Simulation summary

We ran r2SCAN+rVV10 on CsNa$_2$F$_3$ (#71) and found that its magnetic moment per atom is 0.00 μB per atom. We ran r2SCAN on MgRh$_3$ (#44) and found that its magnetic moment per atom is 0.00 μB per atom. We ran OFR2 on Fe$_5$Ir$_3$ (#65) and found that its magnetic moment per atom is 0.00 μB per atom. When Y$_2$CuS (#63) is calculated with r2SCAN, the magnetic moment per atom is 0.00 μB per atom. We ran r2SCAN on LiAgF$_2$ (#166) and found that its magnetic moment per atom is 0.00 μB per atom. We ran r2SCAN+rVV10 on Zn2AlO2N (Cmc21) and found that its magnetic moment per atom is 0.00 μB per atom. When Y$_4$Ti$_3$O$_{12}$ (#148) is calculated with r2SCAN, the magnetic moment per atom is 0.00 μB per atom. We ran r2SCAN+rVV10 on CaLa$_2$Sb$_2$ (#139) and found that its magnetic moment per atom is 0.00 μB per atom.